Computed values

monoclinic ZrSe3 (001)/tetragonal AlInP2 (001) [zincblende (100)] heterointerface | r²SCAN+rVV10 with HSE06 band edges | barrier height for holes going from ZrSe3 to AlInP2: -0.219 eV | barrier height for electrons going from AlInP2 to ZrSe3: -1.46 eV
antifluorite K2S (110)/cubic BaSnO3 (110) heterointerface | r²SCAN+rVV10 with HSE06 band edges | barrier height for holes going from K2S to BaSnO3: 0.854 eV | barrier height for electrons going from BaSnO3 to K2S: 1.62 eV
β-SiB3 (110)/tetragonal CuGaS2 (101) heterointerface | r²SCAN+rVV10 with HSE06 band edges | barrier height for holes going from SiB3 to CuGaS2: -0.342 eV | barrier height for electrons going from CuGaS2 to SiB3: -0.336 eV
Fm-3m Ar(111) on I4122 CdAs2(100) | r²SCAN+rVV10 with HSE06 band edges | barrier height for holes going from Ar to CdAs2: -6.59 eV | barrier height for electrons going from CdAs2 to Ar: 2.91 eV
tetragonal HfO2 (001)/cubic MgAl2O4 (100) heterointerface | r²SCAN+rVV10 with HSE06 band edges | barrier height for holes going from HfO2 to MgAl2O4: 0.945 eV | barrier height for electrons going from MgAl2O4 to HfO2: -0.0209 eV
cubic InSb (110)/cubic ZnAl2O4 (110) heterointerface | r²SCAN+rVV10 with HSE06 band edges | barrier height for holes going from InSb to ZnAl2O4: 3.65 eV | barrier height for electrons going from ZnAl2O4 to InSb: -2.17 eV
tetragonal Sr4P2O (001)/cubic Li2Te (110) heterointerface, coincidence cell 2 | r²SCAN+rVV10 with HSE06 band edges | barrier height for holes going from Sr4P2O to Li2Te: 1.51 eV | barrier height for electrons going from Li2Te to Sr4P2O: 0.499 eV
tetragonal AgInS2 (101)/orthorhombic BaSiO3 (001) heterointerface | r²SCAN+rVV10 with HSE06 band edges | barrier height for holes going from AgInS2 to BaSiO3: 2.37 eV | barrier height for electrons going from BaSiO3 to AgInS2: -2.64 eV
trigonal La2O2Se (01-11)/tetragonal Sr2TiO4 (001) heterointerface | r²SCAN+rVV10 with HSE06 band edges | barrier height for holes going from La2O2Se to Sr2TiO4: 1.07 eV | barrier height for electrons going from Sr2TiO4 to La2O2Se: 0.795 eV
R-3m RbLuS2(0001) on Fm-3m CaS(100) | r²SCAN+rVV10 with HSE06 band edges | barrier height for holes going from RbLuS2 to CaS: 2.98 eV | barrier height for electrons going from CaS to RbLuS2: 2.82 eV
orthorhombic GeSe (001)/monoclinic Bi2In4S9 (001) heterointerface | r²SCAN+rVV10 with HSE06 band edges | barrier height for holes going from GeSe to Bi2In4S9: 1.86 eV | barrier height for electrons going from Bi2In4S9 to GeSe: 0.882 eV
hexagonal WSe2 (0001)/tetragonal PbTiO3 (100) heterointerface | r²SCAN+rVV10 with HSE06 band edges | barrier height for holes going from WSe2 to PbTiO3: 0.759 eV | barrier height for electrons going from PbTiO3 to WSe2: -0.683 eV
orthorhombic CaCl2 (110)/cubic InP (110) heterointerface | r²SCAN+rVV10 with HSE06 band edges | barrier height for holes going from CaCl2 to InP: -2.92 eV | barrier height for electrons going from InP to CaCl2: 2.74 eV
cubic Si (100)/tetragonal Ba4Sb2O (001) heterointerface | r²SCAN+rVV10 with HSE06 band edges | barrier height for holes going from Si to Ba4Sb2O: 0.377 eV | barrier height for electrons going from Ba4Sb2O to Si: 0.537 eV
P213 OsSi(110) on Ia-3 Sc2O3(110) | r²SCAN+rVV10 with HSE06 band edges | barrier height for holes going from OsSi to Sc2O3: 4.22 eV | barrier height for electrons going from Sc2O3 to OsSi: -0.673 eV
Pa-3 FeS2(100) on F-43m BeSe(100), fit 2 | r²SCAN+rVV10 with HSE06 band edges | barrier height for holes going from FeS2 to BeSe: -0.634 eV | barrier height for electrons going from BeSe to FeS2: -1.73 eV